Calculated properties

cubic MgYPdAu (#216) | GGA-PBEsol | density of states within about 0.2 eV of the Fermi level 0.565 states/eV per atom | mean Fermi velocity 6.966 10⁵ m/s | shear modulus (Hill average) 20.85 GPa | Young's modulus (Hill average) 58.35 GPa | elastic constant C11 126.2 GPa | elastic constant C12 82.28 GPa
tetragonal MgMn2Rh3(101) slab (#123), 11.4 Å thick film | HSE06 | density of states within about 0.2 eV of the Fermi level 0.398 states/eV per atom | spin polarisation near the Fermi level 25.46 % | largest spin moment on one atom 4.389 μB
orthorhombic Mg3ZrAu2(110) slab (#26), 4.0 Å thick film | HISS (remark: doubtful) | density of states within about 0.2 eV of the Fermi level 0.693 states/eV per atom
InSn (Pmmn), (001) surface, 13.4 Å film | HISS | density of states within about 0.2 eV of the Fermi level 0.312 states/eV per atom